Calculated properties

1. Be-Sn co-doped h-BN-like AlN (25% Be, 25% Sn of cation sites), constrained to be planar, unstressed, disorder represented by a single Al24Be12Sn12N48 quasirandom cell: LDA (remark: not checked against measurements) lattice parameter a 3.248 angstrom, lattice parameter c 4.541 angstrom
2. rutile germania (P42/mnm), W atom occupying a Ge lattice site, charge +1, spin 1/2, about D2h symmetry, nucleus: W with 6 O at 1.92 to 1.94 Å, part of the defect and with the most spin: DD-PBE0 on HSE06 geometries (remark: transition-metal guests' couplings missed their lab check; much of the isotropic part may be the PAW potential's error; the PAW potential made test molecules' isotropic parts too large; the orbital term is left out, and may be large; the isotropic part lacks core polarization) isotropic hyperfine parameter a for ¹⁸³W -116 MHz